Ni2Al3 (space group P-3m1), dissolved Ag, rich limits set by the pure elements or spontaneous vacancies, ignoring other compounds / optB86b-vdW on r²SCAN geometries (remark: the same calculation in r2SCAN missed its lab check; this route is in doubt) / equilibrium activation energy of diffusion by Ni vacancies, from its most stable site (Ni-rich) 5.55 eV / equilibrium activation energy of diffusion by Al vacancies, from its most stable site (Ni-rich) 2.55 eV / equilibrium activation energy of diffusion by Ni vacancies, from its most stable site (Al-rich) 2.92 eV / equilibrium activation energy of diffusion by Al vacancies, from its most stable site (Al-rich) 5.07 eV
dinickel silicide (space group Pnma), dissolved Pt, Δμi ≤ 0 and vacancy E_f ≥ 0 as the only bounds on the rich limits, no limits from other compounds / RPBE on r²SCAN geometries (remark: the same calculation in r2SCAN missed its lab check) / equilibrium activation energy of diffusion by Ni vacancies, from its most stable site (Ni-rich) 2.12 eV / equilibrium activation energy of diffusion by Ni vacancies, from its most stable site (Si-rich) 1.35 eV